| Formula | Case | Functional | Remark | Bond length I-Si [Å] | Height above the adsorbate-free surface's top heavy atom [Å] |
|---|---|---|---|---|---|
| bare Si₀.₅Ge₀.₅(100) in the p(2×2) buckled-dimer reconstruction | I atom (bonded to Si) of intact adsorbed SiH2I2, coverage 0.82 per nm² | r2SCAN+rVV10 | one random arrangement of the alloy; at best metastable, as a reacted form is lower | 2.43 | 3.6 |